Calculated properties

MACE-MPA-0 (machine-learned potential) run on monoclinic LaTaO4 (P21/c) finished: relative total energy (Pbca phase taken as zero) = -25.13 meV/atom
Hartree-Fock run on scandium oxide (Pbcn, no. 60) (remark: doubtful: it includes the strain energy of another functional's geometry) finished: relative total energy (Pbca phase taken as zero) = 21.73 meV/atom